crystal & symmetry & case & theory & result \\
\hline
GePbS$_3$ & No. 14 & - & HSE & calculated monolayer bandgap E$_g$ 3.14 eV \\
Br$_2$CdO$_2$Sn$_2$ & No. 12 & - & HSE & calculated monolayer bandgap E$_g$ 3.35 eV \\
CrHf3Se8 & R-3m & - & r²SCAN+rVV10 & calculated monolayer bandgap E$_g$ 0.00 eV \\
Co$_3$F$_8$Tl$_2$ & No. 12 & - & HSE & calculated monolayer bandgap E$_g$ 4.81 eV \\
LaOSbSe$_2$ & No. 129 & - & r²SCAN+rVV10 & calculated monolayer bandgap E$_g$ 0.13 eV; calculated monolayer band gap with spin-orbit coupling 0.00 eV \\
Ba(OH)I·4H$_2$O & No. 2 & - & HSE & calculated monolayer bandgap E$_g$ 5.09 eV \\
tungsten disulphide & No. 187 & - & HSE & calculated monolayer bandgap E$_g$ 2.34 eV \\
Mn$_2$RhS$_6$ & No. 12 & - & r²SCAN+rVV10 & calculated monolayer bandgap E$_g$ 0.00 eV \\
SrSbS2F & P4/nmm & - & HSE & calculated monolayer bandgap E$_g$ 0.68 eV \\
CaMgSbI & R-3m & - & HSE & calculated monolayer bandgap E$_g$ 2.11 eV \\
As2O3 & P21 & layer: kind 1 of 2 & HSE & calculated monolayer bandgap E$_g$ 5.04 eV \\
mercury(II) amidochloride & No. 51 & - & HSE & calculated monolayer bandgap E$_g$ 3.62 eV \\